DFT results

According to DD-PBE0 on HSE06 geometries, Li on Al's site next to Y on Al's site in wurtzite AlN in P63mc (charge -1, spin 1/2, about Cs symmetry, nucleus: Al with 4 N at 1.87 to 1.90 Å, 3.09 Å from the atom with the most spin) has a quadrupole coupling constant C$_Q$(²⁷Al) of -1.70 MHz and a Voronoi spin population of the atom of -0.001 electrons.
At the PBEsol on HSE06 geometries level, an oxygen vacancy complexed with zinc replacing aluminum in corundum (alumina) (charge 0, spin 1/2, about C1 symmetry, nucleus: Al with 5 O at 1.80 to 1.96 Å, 3.33 Å from the atom with the most spin) shows a quadrupole coupling constant C$_Q$(²⁷Al) of 4.84 MHz and a Voronoi spin population of the atom of 0.099 electrons.